Calculated properties

Crystal  Case  Functional  Remark  net Ru gain per ALD cycle at a substrate temperature of 100 °C [atoms/nm²]  net Ru gain per ALD cycle at a substrate temperature of 200 °C [atoms/nm²]
plasma-free ALD of Ru metal on Ru(10-11) with bis(cyclopentadienyl)ruthenium(II) and O2  doses: 10 Pa for 2 s then 100 Pa for 10 s, with 5 s purges  a mean-field microkinetic model on r2SCAN+rVV10//rev-vdW-DF2 (worse than guessing on published processes)  this model missed its lab check; the model has no sink for the precursor's carbon, so any that stays limits growth; saturation is unsure, as dense layers rebuild the surface; no growth of Ru, with solid RuO2 favoured; that may be false, as this functional puts deposition too far uphill  0.00  0.00